First-principles data

PBEsol + Landauer transport predicts that the Σ97 (978)[11-2] symmetric tilt grain boundary in bcc W (remark: the same calculation in r2SCAN missed its lab check) has a resistance–area product (RA) of 1.30 fΩ m², a mean reflection coefficient for electrons of 54.7 % and an area-normalized Landauer conductance of 0.4212 ×10¹⁵ S/m².

LAK + Landauer transport predicts that the fcc Cu(111) / 7 atomic planes of N-terminated rock-salt TiN(111) / hcp Ru(0001) junction (listed from the bottom up, matched at 13:9:12 surface cells, strained by up to 2.5%, each crystal's close-packed rows turned from the last one's by 14° then 30°) (remark: the same calculation in r2SCAN missed its lab check on sharp joins of pure metals; an idealized interface) has a resistance–area product (RA) of 3.23 fΩ m², a mean electron reflection probability for incidence from the lower Cu of 77.4 %, a mean reflection coefficient for electrons arriving from the top Ru layer of 85.5 % and an area-normalized Landauer conductance of 0.2518 ×10¹⁵ S/m².

r2SCAN + Landauer transport gives the Al-rich antiphase boundary on (1 1 1) with displacement vector 1/2[1 0 0] in fluorite AuAl2 (remark: this method missed its lab check on pure metals' clean boundaries) a resistance–area product (RA) of 0.615 fΩ m², a mean reflection coefficient for electrons of 31.7 % and an area-normalized Landauer conductance of 0.5158 ×10¹⁵ S/m².

PBEsol + Landauer transport predicts that the fcc aluminum (111) junction containing 8 fluorine atoms per square nanometre at the interface (listed from the bottom up, close-packed rows parallel, the two leads twinned) (remark: the same calculation in r2SCAN missed its lab check on sharp joins of pure metals; an idealized interface) has a resistance–area product (RA) of 1.79 fΩ m², a mean reflection coefficient for electrons of 72.5 % and an area-normalized Landauer conductance of 0.4055 ×10¹⁵ S/m².